(111) surface of iridium with 25% of its fcc hollows occupied by oxygen in a 2×2 superstructure, surface Ir atom (bonded to 9 Ir, and to Si of the adsorbate; 1.2 Å below the adsorbate-free surface's top heavy atom) beside reacted SiH2Cl2 (split into ClHSi (on Ir and O), OH (with O from the slab, with no bond to the surface) and Cl (on Ir)), coverage 0.98 × 10¹⁴ cm⁻²; RPBE ΔSCF on r²SCAN+rVV10 geometries (remark: its lab check passed, but had no case like this; other products may be lower); Ir 4f7/2 XPS peak position on a Fermi-referenced binding-energy scale calibrated with one measured line 60.56 eV; ΔEB(Ir 4f7/2) relative to the substrate line -0.25 eV